Simulation summary

## ZnGaF5 [Immm], -1.5% uniaxial strain along [100]
r2SCAN meta-GGA results
volume: 12.4 Å³ per atom

## Ga₂NAs [R3m], +0.8% (0001) biaxial strain
SevenNet-0 (machine-learned potential) results
volume: 18.1 Å³ per atom

## Zr₉Pd₁₁ [I4/m], at p = 4 GPa
r2SCAN meta-GGA results
volume: 18.0 Å³ per atom

## ZrPdNiAl [P6̄m2]
DFT (PBEsol) results
volume: 15.6 Å³ per atom

## SnSi₃O₈ [P2/m]
r2SCAN meta-GGA results
volume: 8.8 Å³ per atom

## L11 PtCu [R-3m], +1.6% biaxial strain in the (10-10) plane
BLYP results
volume: 15.1 Å³ per atom

## YRh2Zn3 [P6/mmm]
HSE06 hybrid DFT results
volume: 16.7 Å³ per atom

## Y2Ru3Ag [R-3m]
DFT (PBEsol) results
volume: 17.8 Å³ per atom

## HfTi₂CrC₄ [C2/m]
DFT (PBEsol) results
volume: 10.1 Å³ per atom

## Ga₂Al₄P₃As₃ [P3m1]
r²SCANh results
volume: 21.5 Å³ per atom

## Al5P2AsSb2 [R3m], R3m order with 29% unlike pairs
PET-MAD-S 1.6 (machine-learned potential) results
volume: 24.4 Å³ per atom

## Al₂In₆P₂Sb₅As [Cm]
PET-OMAD-S (machine-learned potential) results
volume: 29.8 Å³ per atom